Computed values

compound, space group, method, remark, result
HfZrSe4, P-4m2, PBE0, -, theoretical band-gap energy 1.71 eV
rhombohedral ordered Li₀.₅Na₀.₅TaO₃, "R3, #146", WC, doubtful, electron effective mass m* 0.84 m_0